Simulation summary

hydroxylated (101) face of α-cristobalite SiO$_2$ with 4.9 OH nm⁻² present as single silanols, band of the Ta-O stretch of OH bonded to Ta (mixed with the bend of OH bonded to Ta; the higher in wavenumber of 2 such; one mode per cell) at the reacting site before the step Ta-O-H* + HfCl4 → Ta-O-HfCl3* + HCl (earlier: TaCl5 binds at O-H and loses Cl as HCl, then H2O replaces the grafted group's Cl with OH, releasing HCl (four times)), slab model with a cell area of 1.6 nm² | r2SCAN+rVV10 | bond length averaged over the stretching bonds: 1.880 Å | Cartesian spring constant between the bonded atoms along the internuclear axis: 26.2 eV/Å² | contribution of the assigned motion to the band: 70 %
a-In-Zn-O (cation ratio In:Zn = 2:1), O atom (bonded to 2 In and 2 Zn; 2.78 Å from the defect) at an O vacancy with one H 3.3 Å away (charge -1; as H on metal; the missing O was bonded to 3 In and 1 Zn; the metals nearest to the vacant site are In at 1.8 Å, In at 1.9 Å, In at 2.0 Å, In at 3.4 Å and In at 3.5 Å) | r2SCAN (remark: such values missed their lab check; a learned potential made the glass; metals trap two of the electrons, and in HSE06 such forms are almost never as stable as charge +1) | ¹⁷O quadrupolar coupling constant C_Q: -2.37 MHz | asymmetry parameter η of the electric field gradient tensor: 0.58
thermal ALD of CuAl2 on Al/Cu-terminated θ-CuAl2(101) from [Cu(Me-amd)]2, then Al(N(CH3)2)3, then H2, doses: 10 Pa for 2 s then 100 Pa for 10 s then 100 Pa for 10 s, with 5 s purges, Me-amd: N,N'-dimethylacetamidinate | a mean-field microkinetic model on optB88-vdW//rev-vdW-DF2 (worse than guessing on published processes) (remark: this model missed its lab check; growth from the precursor alone may be false; the precursor already loosens a ligand as it lands; the model has no sink for the precursor's carbon, so any that stays limits growth; saturation is unsure, as dense layers rebuild the surface; growth, off the film's composition, with solid C favoured; the co-reactant alone keeps depositing its own metal) | net Al atom uptake per ALD cycle at 400 °C: 0.57 atoms/nm² | net Cu atom uptake per ALD cycle at 400 °C: 18 atoms/nm²
RhSi (rhodium silicide) (Pnma), vacancy-mediated vanadium diffusion, Rh sublattice, paired with V_Rh, lattice parameters b < a < c | optB86b-vdW on r2SCAN geometries (remark: not checked against measurements; an upper bound; activation energies built on it missed their lab check) | E$_m$ along [010]: 2.81 eV | upper-bound migration barrier for diffusion in the (001) plane: 2.91 eV | upper limit on the migration energy for diffusion in all three dimensions: 3.29 eV | peak energy of the highest impurity–vacancy exchange step, measured from the most strongly bound impurity–vacancy pair: 2.06 eV